S diffusion along the coincidence interface of Ir(111) with Ti-terminated TiN(111), matched at 16:13 surface cells, rotated by 13.9°, TiN strained by 0.8% and 0.8%
functional: DFT (r2SCAN)
remark: this method missed its lab check; an idealized interface
migration energy of the S–vacancy pair on Ir sites along [-101]: 3.35 eV
migration energy of the S–vacancy pair on Ir sites along [1-21]: 3.35 eV
energy barrier for S interstitial or interstitialcy migration along [-101]: 2.39 eV
energy barrier for S interstitial or interstitialcy migration along [1-21]: 2.39 eV